| Formula | Space group | Method | Result |
|---|---|---|---|
| monoclinic Ba<sub>3</sub>Th<sub>2</sub>HfAs<sub>6</sub> | C2/m | r2SCAN+rVV10 | Bader volume averaged over Ba sites 28.0 Å3; Bader volume averaged over Th sites 23.5 Å3; Bader volume averaged over Hf sites 15.6 Å3; Bader volume averaged over As sites 35.3 Å3 |
| orthorhombic Ba<sub>2</sub>CuSn<sub>3</sub> | Fmmm | r²SCAN | Bader volume averaged over Ba sites 30.3 Å3; Bader volume averaged over Cu sites 23.4 Å3; Bader volume averaged over Sn sites 37.6 Å3 |
| BaLaAu4 | I-4m2 | r²SCAN | Bader volume averaged over Ba sites 25.3 Å3; Bader volume averaged over La sites 23.8 Å3; Bader volume averaged over Au sites 28.2 Å3 |
| hexagonal Ta<sub>2</sub>Cr<sub>3</sub>Si | P6<sub>3</sub>/mmc | r²SCAN | Bader volume averaged over Ta sites 14.9 Å3; Bader volume averaged over Cr sites 12.0 Å3; Bader volume averaged over Si sites 15.6 Å3 |